Simulation summary

Compound & Case & Method & Remark & Energy relative to the wurtzite phase [meV per formula unit] \\
\hline
ZnO:In with compensating cation vacancies, layered hexagonal with the layers fixed flat, cation-site fractions 8.33% In and 4.17% vacant & stress-free, Zn42In4O48 SQS supercell, one configuration & DFT-r2SCAN & not checked against measurements & 75.6 \\
zinc-blende-phase GaN alloyed with As on 4.17% of the anion sublattice & no applied stress or strain, modeled with a Ga48N46As2 cell & r²SCAN+rVV10 & not checked against measurements & 14.2 \\